Calculated properties

compound & symmetry & method & result \\
\hline
monoclinic Sn2In3PdAg2Cu4 & Pm, No. 6 & r2SCAN & mean interatomic distance between silver and its 10 nearest neighbouring atoms 2.876 Å; mean interatomic distance between palladium and its 10 nearest neighbouring atoms 2.838 Å \\
orthorhombic Al6AuAg7 & Amm2, No. 38 & PBEsol & mean interatomic distance between silver and its 10 nearest neighbouring atoms 2.791 Å \\